Relaxed structures from a DFT study of these cases, among others:
- a bilayer of GaSe-type GaInS2 (S-Ga-In-S from the bottom) on SnSe2 in AbC AbbA stacking; sites lettered from the bottom, anions in capitals, strained to a common lattice
- a bilayer of GaSe-type GaInS2 (S-Ga-In-S from the bottom) on SnSe2 in AbC BccB stacking; sites lettered from the bottom, anions in capitals, strained to a common lattice
- a bilayer of GaSe-type GaInS2 (S-Ga-In-S from the bottom) on SnSe2 midway between AbC AbbA and AbC BccB stacking; sites lettered from the bottom, anions in capitals, strained to a common lattice
- a bilayer of GaSe-type GaInS2 (S-Ga-In-S from the bottom) on SnSe2 in AbC CaaC stacking; sites lettered from the bottom, anions in capitals, strained to a common lattice
- a bilayer of GaSe-type GaInS2 (S-Ga-In-S from the bottom) on SnSe2 sliding from AbC AbbA to AbC BccB stacking; sites lettered from the bottom, anions in capitals, strained to a common lattice
- a bilayer of GaSe-type GaInS2 (S-Ga-In-S from the bottom) on SnSe2 with its upper layer shifted 1/6 of the cell's long diagonal from AbC CaaC stacking; sites lettered from the bottom, anions in capitals, strained to a common lattice
- a bilayer of GaSe-type GaInS2 (S-Ga-In-S from the bottom) on SnSe2 with its upper layer shifted 5/12 of the cell's long diagonal from AbC CaaC stacking; sites lettered from the bottom, anions in capitals, strained to a common lattice
- a bilayer of GaSe-type GaInS2 (S-Ga-In-S from the bottom) on SnSe2 with its upper layer shifted 7/12 of the cell's long diagonal from AbC CaaC stacking; sites lettered from the bottom, anions in capitals, strained to a common lattice

They can include metastable forms, forms that only their symmetry keeps from distorting, and reference structures, such as a clean host or a free molecule. Many lattices were held, and may come from another functional.

A free-standing sheet (1 Ga, 1 In, 2 S, 2 Se and 1 Sn atoms), relaxed in r2SCAN+rVV10:
7
Lattice="3.2554 -1.8795 0 3.2554 1.8795 0 0 0 26" pbc="T T F"
Se 0 0 7.036
Sn 2.17 0 8.634
Se 4.341 0 10.234
S 4.341 0 14.079
Ga 0 0 15.079
In 0 0 17.7
S 4.341 0 18.935

A free-standing sheet (1 Ga, 1 In, 2 S, 2 Se and 1 Sn atoms), relaxed in r2SCAN+rVV10 with the layers' lateral shift held:
7
Lattice="3.2554 -1.8795 0 3.2554 1.8795 0 0 0 26" pbc="T T F"
Se 0.008 0 7.197
Sn 2.174 0 8.795
Se 4.329 0 10.395
S 5.447 0 13.938
Ga 1.101 0 14.938
In 1.067 0 17.558
S 5.407 0 18.793

A free-standing sheet (1 Ga, 1 In, 2 S, 2 Se and 1 Sn atoms), relaxed in r2SCAN+rVV10:
7
Lattice="3.2554 -1.8795 0 3.2554 1.8795 0 0 0 26" pbc="T T F"
Se 0 0 7.394
Sn 2.17 0 8.992
Se 4.341 0 10.591
S 0 0 13.722
Ga 2.17 0 14.721
In 2.17 0 17.342
S 0 0 18.577

A free-standing sheet (1 Ga, 1 In, 2 S, 2 Se and 1 Sn atoms), relaxed in r2SCAN+rVV10 with the layers' lateral shift held:
7
Lattice="3.2554 -1.8795 0 3.2554 1.8795 0 0 0 26" pbc="T T F"
Se 6.505 0 7.359
Sn 2.167 0 8.958
Se 4.349 0 10.557
S 0.537 0 13.766
Ga 2.71 0 14.765
In 2.717 0 17.386
S 0.547 0 18.621

A free-standing sheet (1 Ga, 1 In, 2 S, 2 Se and 1 Sn atoms), relaxed in r2SCAN+rVV10 with the layers' lateral shift held:
7
Lattice="3.2554 -1.8795 0 3.2554 1.8795 0 0 0 26" pbc="T T F"
Se 6.507 0 7.326
Sn 2.168 0 8.923
Se 4.346 0 10.523
S 1.088 0 13.798
Ga 3.26 0 14.797
In 3.252 0 17.417
S 1.082 0 18.653

A free-standing sheet (1 Ga, 1 In, 2 S, 2 Se and 1 Sn atoms), relaxed in r2SCAN+rVV10 with the layers' lateral shift held:
7
Lattice="3.2554 -1.8795 0 3.2554 1.8795 0 0 0 26" pbc="T T F"
Se 0 0 7.346
Sn 2.171 0 8.944
Se 4.34 0 10.542
S 1.639 0 13.777
Ga 3.809 0 14.776
In 3.787 0 17.396
S 1.617 0 18.631

A free-standing sheet (1 Ga, 1 In, 2 S, 2 Se and 1 Sn atoms), relaxed in r2SCAN+rVV10:
7
Lattice="3.2554 -1.8795 0 3.2554 1.8795 0 0 0 26" pbc="T T F"
Se 0 0 7.371
Sn 2.17 0 8.968
Se 4.341 0 10.566
S 2.17 0 13.741
Ga 4.341 0 14.739
In 4.341 0 17.359
S 2.17 0 18.595

A free-standing sheet (1 Ga, 1 In, 2 S, 2 Se and 1 Sn atoms), relaxed in r2SCAN+rVV10 with the layers' lateral shift held:
7
Lattice="3.2554 -1.8795 0 3.2554 1.8795 0 0 0 26" pbc="T T F"
Se 6.505 0 7.194
Sn 2.167 0 8.792
Se 4.349 0 10.392
S 3.237 0 13.941
Ga 5.412 0 14.94
In 5.442 0 17.56
S 3.271 0 18.795

A free-standing sheet (1 Ga, 1 In, 2 S, 2 Se and 1 Sn atoms), relaxed in rev-vdW-DF2:
7
Lattice="3.2762 -1.8915 0 3.2762 1.8915 0 0 0 26" pbc="T T F"
Se 0 0 7.044
Sn 2.184 0 8.666
Se 4.368 0 10.291
S 4.368 0 14.036
Ga 0 0 15.055
In 0 0 17.691
S 4.368 0 18.941

A free-standing sheet (1 Ga, 1 In, 2 S, 2 Se and 1 Sn atoms), relaxed in rev-vdW-DF2 with the layers' lateral shift held:
7
Lattice="3.2762 -1.8915 0 3.2762 1.8915 0 0 0 26" pbc="T T F"
Se 0.01 0 7.198
Sn 2.19 0 8.82
Se 4.353 0 10.445
S 5.481 0 13.899
Ga 1.107 0 14.918
In 1.075 0 17.554
S 5.443 0 18.805

A free-standing sheet (1 Ga, 1 In, 2 S, 2 Se and 1 Sn atoms), relaxed in rev-vdW-DF2:
7
Lattice="3.2762 -1.8915 0 3.2762 1.8915 0 0 0 26" pbc="T T F"
Se 0 0 7.407
Sn 2.184 0 9.029
Se 4.368 0 10.652
S 0 0 13.671
Ga 2.184 0 14.692
In 2.184 0 17.329
S 0 0 18.58

A free-standing sheet (1 Ga, 1 In, 2 S, 2 Se and 1 Sn atoms), relaxed in rev-vdW-DF2 with the layers' lateral shift held:
7
Lattice="3.2762 -1.8915 0 3.2762 1.8915 0 0 0 26" pbc="T T F"
Se 6.544 0 7.371
Sn 2.18 0 8.993
Se 4.38 0 10.617
S 0.538 0 13.717
Ga 2.726 0 14.738
In 2.736 0 17.374
S 0.552 0 18.625

A free-standing sheet (1 Ga, 1 In, 2 S, 2 Se and 1 Sn atoms), relaxed in rev-vdW-DF2 with the layers' lateral shift held:
7
Lattice="3.2762 -1.8915 0 3.2762 1.8915 0 0 0 26" pbc="T T F"
Se 6.546 0 7.332
Sn 2.182 0 8.953
Se 4.377 0 10.577
S 1.095 0 13.754
Ga 3.281 0 14.773
In 3.272 0 17.41
S 1.089 0 18.66

A free-standing sheet (1 Ga, 1 In, 2 S, 2 Se and 1 Sn atoms), relaxed in rev-vdW-DF2 with the layers' lateral shift held:
7
Lattice="3.2762 -1.8915 0 3.2762 1.8915 0 0 0 26" pbc="T T F"
Se 6.552 0 7.343
Sn 2.184 0 8.964
Se 4.369 0 10.588
S 1.648 0 13.74
Ga 3.832 0 14.759
In 3.812 0 17.395
S 1.629 0 18.646

A free-standing sheet (1 Ga, 1 In, 2 S, 2 Se and 1 Sn atoms), relaxed in rev-vdW-DF2:
7
Lattice="3.2762 -1.8915 0 3.2762 1.8915 0 0 0 26" pbc="T T F"
Se 0 0 7.372
Sn 2.184 0 8.992
Se 4.368 0 10.615
S 2.184 0 13.701
Ga 4.368 0 14.719
In 4.368 0 17.355
S 2.184 0 18.606

A free-standing sheet (1 Ga, 1 In, 2 S, 2 Se and 1 Sn atoms), relaxed in rev-vdW-DF2 with the layers' lateral shift held:
7
Lattice="3.2762 -1.8915 0 3.2762 1.8915 0 0 0 26" pbc="T T F"
Se 6.546 0 7.19
Sn 2.18 0 8.812
Se 4.378 0 10.437
S 3.254 0 13.905
Ga 5.443 0 14.924
In 5.48 0 17.56
S 3.296 0 18.811

A free-standing sheet (1 Ga, 1 In, 2 S, 2 Se and 1 Sn atoms), relaxed in optB86b-vdW:
7
Lattice="3.2683 -1.887 0 3.2683 1.887 0 0 0 26" pbc="T T F"
Se 0 0 7.045
Sn 2.179 0 8.668
Se 4.358 0 10.295
S 4.358 0 14.033
Ga 0 0 15.054
In 0 0 17.685
S 4.358 0 18.94

A free-standing sheet (1 Ga, 1 In, 2 S, 2 Se and 1 Sn atoms), relaxed in optB86b-vdW with the layers' lateral shift held:
7
Lattice="3.2683 -1.887 0 3.2683 1.887 0 0 0 26" pbc="T T F"
Se 0.01 0 7.197
Sn 2.184 0 8.82
Se 4.342 0 10.447
S 5.469 0 13.898
Ga 1.105 0 14.919
In 1.071 0 17.551
S 5.429 0 18.806

A free-standing sheet (1 Ga, 1 In, 2 S, 2 Se and 1 Sn atoms), relaxed in optB86b-vdW:
7
Lattice="3.2683 -1.887 0 3.2683 1.887 0 0 0 26" pbc="T T F"
Se 0 0 7.402
Sn 2.179 0 9.025
Se 4.358 0 10.649
S 0 0 13.675
Ga 2.179 0 14.697
In 2.179 0 17.329
S 0 0 18.584

A free-standing sheet (1 Ga, 1 In, 2 S, 2 Se and 1 Sn atoms), relaxed in optB86b-vdW with the layers' lateral shift held:
7
Lattice="3.2683 -1.887 0 3.2683 1.887 0 0 0 26" pbc="T T F"
Se 6.529 0 7.368
Sn 2.175 0 8.991
Se 4.369 0 10.616
S 0.536 0 13.719
Ga 2.718 0 14.741
In 2.731 0 17.373
S 0.552 0 18.627

A free-standing sheet (1 Ga, 1 In, 2 S, 2 Se and 1 Sn atoms), relaxed in optB86b-vdW with the layers' lateral shift held:
7
Lattice="3.2683 -1.887 0 3.2683 1.887 0 0 0 26" pbc="T T F"
Se 6.531 0 7.329
Sn 2.177 0 8.951
Se 4.366 0 10.576
S 1.092 0 13.755
Ga 3.273 0 14.776
In 3.265 0 17.408
S 1.086 0 18.663

A free-standing sheet (1 Ga, 1 In, 2 S, 2 Se and 1 Sn atoms), relaxed in optB86b-vdW with the layers' lateral shift held:
7
Lattice="3.2683 -1.887 0 3.2683 1.887 0 0 0 26" pbc="T T F"
Se 6.536 0 7.341
Sn 2.179 0 8.963
Se 4.358 0 10.588
S 1.645 0 13.74
Ga 3.823 0 14.761
In 3.803 0 17.393
S 1.624 0 18.648

A free-standing sheet (1 Ga, 1 In, 2 S, 2 Se and 1 Sn atoms), relaxed in optB86b-vdW:
7
Lattice="3.2683 -1.887 0 3.2683 1.887 0 0 0 26" pbc="T T F"
Se 0 0 7.368
Sn 2.179 0 8.99
Se 4.358 0 10.614
S 2.179 0 13.703
Ga 4.358 0 14.723
In 4.358 0 17.354
S 2.179 0 18.609

A free-standing sheet (1 Ga, 1 In, 2 S, 2 Se and 1 Sn atoms), relaxed in optB86b-vdW with the layers' lateral shift held:
7
Lattice="3.2683 -1.887 0 3.2683 1.887 0 0 0 26" pbc="T T F"
Se 6.53 0 7.19
Sn 2.175 0 8.812
Se 4.368 0 10.438
S 3.246 0 13.904
Ga 5.429 0 14.926
In 5.468 0 17.557
S 3.288 0 18.811

A free-standing sheet (1 Ga, 1 In, 2 S, 2 Se and 1 Sn atoms), relaxed in LDA:
7
Lattice="3.2147 -1.856 0 3.2147 1.856 0 0 0 26" pbc="T T F"
Se 0 0 7.128
Sn 2.143 0 8.731
Se 4.286 0 10.338
S 4.286 0 14.035
Ga 0 0 15.041
In 0 0 17.624
S 4.286 0 18.863

A free-standing sheet (1 Ga, 1 In, 2 S, 2 Se and 1 Sn atoms), relaxed in LDA with the layers' lateral shift held:
7
Lattice="3.2147 -1.856 0 3.2147 1.856 0 0 0 26" pbc="T T F"
Se 0.008 0 7.296
Sn 2.147 0 8.899
Se 4.274 0 10.506
S 5.373 0 13.889
Ga 1.083 0 14.894
In 1.058 0 17.478
S 5.344 0 18.717

A free-standing sheet (1 Ga, 1 In, 2 S, 2 Se and 1 Sn atoms), relaxed in LDA:
7
Lattice="3.2147 -1.856 0 3.2147 1.856 0 0 0 26" pbc="T T F"
Se 0 0 7.551
Sn 2.143 0 9.154
Se 4.286 0 10.76
S 0 0 13.628
Ga 2.143 0 14.636
In 2.143 0 17.221
S 0 0 18.461

A free-standing sheet (1 Ga, 1 In, 2 S, 2 Se and 1 Sn atoms), relaxed in LDA with the layers' lateral shift held:
7
Lattice="3.2147 -1.856 0 3.2147 1.856 0 0 0 26" pbc="T T F"
Se 6.421 0 7.506
Sn 2.139 0 9.109
Se 4.299 0 10.716
S 0.529 0 13.681
Ga 2.676 0 14.688
In 2.683 0 17.272
S 0.54 0 18.512

A free-standing sheet (1 Ga, 1 In, 2 S, 2 Se and 1 Sn atoms), relaxed in LDA with the layers' lateral shift held:
7
Lattice="3.2147 -1.856 0 3.2147 1.856 0 0 0 26" pbc="T T F"
Se 6.423 0 7.461
Sn 2.141 0 9.063
Se 4.295 0 10.67
S 1.075 0 13.722
Ga 3.22 0 14.728
In 3.21 0 17.312
S 1.067 0 18.551

A free-standing sheet (1 Ga, 1 In, 2 S, 2 Se and 1 Sn atoms), relaxed in LDA with the layers' lateral shift held:
7
Lattice="3.2147 -1.856 0 3.2147 1.856 0 0 0 26" pbc="T T F"
Se 6.428 0 7.481
Sn 2.143 0 9.083
Se 4.288 0 10.689
S 1.618 0 13.702
Ga 3.761 0 14.707
In 3.74 0 17.291
S 1.597 0 18.53

A free-standing sheet (1 Ga, 1 In, 2 S, 2 Se and 1 Sn atoms), relaxed in LDA:
7
Lattice="3.2147 -1.856 0 3.2147 1.856 0 0 0 26" pbc="T T F"
Se 0 0 7.506
Sn 2.143 0 9.107
Se 4.286 0 10.714
S 2.143 0 13.666
Ga 4.286 0 14.671
In 4.286 0 17.254
S 2.143 0 18.494

A free-standing sheet (1 Ga, 1 In, 2 S, 2 Se and 1 Sn atoms), relaxed in LDA with the layers' lateral shift held:
7
Lattice="3.2147 -1.856 0 3.2147 1.856 0 0 0 26" pbc="T T F"
Se 6.425 0 7.29
Sn 2.14 0 8.893
Se 4.294 0 10.5
S 3.197 0 13.893
Ga 5.344 0 14.899
In 5.373 0 17.482
S 3.231 0 18.722

A free-standing sheet (1 Ga, 1 In, 2 S, 2 Se and 1 Sn atoms), relaxed in r2SCAN+rVV10 with the layers' lateral shift held:
7
Lattice="3.2554 -1.8795 0 3.2554 1.8795 0 0 0 26" pbc="T T F"
Se 3.253 1.872 7.272
Sn 2.169 -0.004 8.87
Se 4.344 0.011 10.47
S 1.084 0.45 13.857
Ga 3.255 0.455 14.856
In 3.256 0.487 17.477
S 1.086 0.487 18.712
